{"compound": "free-standing (110) slab of monoclinic (P21/c) ZrO2 with 8 cation layers", "system": "3 HCl adsorbed on each surface per 39 Å² cell", "method": "r2SCAN+rVV10", "remark": "not checked against measurements", "surface stress along the cell's 5.29 Å edge (positive if tensile) [N/m]": -1.25, "surface stress perpendicular to the cell's 5.29 Å edge (positive if tensile) [N/m]": -1.90, "magnitude of the shear surface stress along the cell's 5.29 Å edge [N/m]": 0.74}